DFT results

| Crystal | Symmetry | Method | Result |
|---|---|---|---|
| monoclinic Hg4Se3S | Pm | DFT-HSE06 | calculated minimum direct band gap 2.09 eV |
| orthorhombic MgAl7P7Te | Pmc21 | DFT-r2SCAN | ion-clamped dielectric constant (r²SCAN) 7.22 |